First-principles data

With DFT-LDA, we obtain for polar orthorhombic ZrO₂ (space group Pca2_1) with 3.12% of the cations replaced by Ca and 3.12% by Mo (stress-free, one quasi-random Zr30CaMoO64 cell, uniform polarization reversal through the tetragonal structure) (remark: the same calculation in r2SCAN+rVV10 missed its lab check; real films switch at far lower fields) a forward-switching intrinsic Ec, from the steepest gradient of the energy–polarization path of 9.0 MV/cm and a theoretical intrinsic coercivity from the steepest slope of the polarization-reversal path, backward of 8.9 MV/cm.
Calculations on polar orthorhombic (Pca21) ZrO2 with In on 6.25% of the cation sites and compensating vacancies on 1.56% of the O sites (stress-free, one quasi-random Zr30In2O63 cell, uniform polarization reversal with the polar and spacer layers swapping roles) with GGA-PBEsol (remark: the same calculation in r2SCAN+rVV10 missed its lab check; real films switch at far lower fields) yield a forward-switching intrinsic Ec, from the steepest gradient of the energy–polarization path of 8.1 MV/cm and a theoretical intrinsic coercivity from the steepest slope of the polarization-reversal path, backward of 7.7 MV/cm.